Within PBEsol, a (001)-stacked superlattice of MgO and BeO, both in the sodium chloride structure (2 and 1 cation planes in turn, stress-free, space group Cm, pseudocubic axes a ≤ b, single domain at 0 K and fixed strain) (remark: not checked against measurements; the rock-salt cell is probably only metastable; functionals give different forms of the rock-salt cell; functionals disagree over twofold along one direction; functionals disagree on how polar it is; r2SCAN+rVV10 misses the rise in permittivity seen in real (Be,Mg)O films) is found to have a smallest principal static dielectric constant ε<sub>s</sub>,min of 7.80, a middle eigenvalue of the static dielectric tensor of 7.99 and a static relative permittivity ε<sub>r</sub> (maximum principal value) of 10.5.

Within r²SCAN+rVV10 with PBEsol's Born charges and ε∞, PbTiO<sub>3</sub> perovskite (single-domain (110) thin film, +2% in-plane biaxial strain, P1 structure, pseudocubic notation with a ≤ b, 0 K, strain held fixed) (remark: this method missed its lab check; the cell is polar, so this may be a frozen ferroelectric's response) is found to have a smallest principal static dielectric constant ε<sub>s</sub>,min of 22.0, a middle eigenvalue of the static dielectric tensor of 85.9 and a static relative permittivity ε<sub>r</sub> (maximum principal value) of 191.

a SrZrO<sub>3</sub>–BaZrO<sub>3</sub> perovskite superlattice with (111) orientation (1 and 1 cation planes in turn, stress-free, space group Pmn21, pseudocubic axes a ≤ b ≤ c, single domain at 0 K and fixed strain) was studied in LDA (remark: not checked against measurements; the cell is polar, so this may be a frozen ferroelectric's response), where its smallest principal static dielectric constant ε<sub>s</sub>,min equals 33.1, its middle eigenvalue of the static dielectric tensor equals 37.4 and its static relative permittivity ε<sub>r</sub> (maximum principal value) equals 40.6.

Within PBEsol, perovskite BaTiO<sub>3</sub> with 1 Ba replaced by La and 1 Ti by Sc in a supercell of 8 formula units (single stress-free SQS, space group R3m, pseudocubic axes a ≤ b ≤ c, single-domain response at 0 K and constant strain) (remark: the same calculation in r2SCAN+rVV10 missed its lab check; the cell is polar, so this may be a frozen ferroelectric's response) is found to have a smallest principal static dielectric constant ε<sub>s</sub>,min of 38.0, a middle eigenvalue of the static dielectric tensor of 69.5 and a static relative permittivity ε<sub>r</sub> (maximum principal value) of 69.5.

Within r²SCAN+rVV10 with PBEsol's Born charges and ε∞, (La, Na) co-doped SrZrO<sub>3</sub> perovskite (1 La and 1 Na on Sr sites per 8 f.u.) (lowest-energy configuration found, zero stress, space group Pm, pseudocubic axes a ≤ b ≤ c, single-domain response at 0 K and constant strain) (remark: this method missed its lab check; the cell is polar, so this may be a frozen ferroelectric's response; its force constants are noisier than usual) is found to have a smallest principal static dielectric constant ε<sub>s</sub>,min of 30.0, a middle eigenvalue of the static dielectric tensor of 34.5 and a static relative permittivity ε<sub>r</sub> (maximum principal value) of 34.7.

Within PBEsol, rutile-phase TiO<sub>2</sub> doped substitutionally with 1 Dy in place of Ti and interstitially with 1 H per 16 formula units (minimum-energy configuration among those tried, relaxed to σ = 0, SG P1, ideal rutile axes a ≤ b, one domain, 0 K, constant strain) (remark: the same calculation in r2SCAN+rVV10 missed its lab check; the rutile cell can't hold a distortion that may lower it; the cell is polar, so this may be a frozen ferroelectric's response; undoped rutile TiO2 comes out much too soft) is found to have a smallest principal static dielectric constant ε<sub>s</sub>,min of 169, a middle eigenvalue of the static dielectric tensor of 237 and a static relative permittivity ε<sub>r</sub> (maximum principal value) of 298.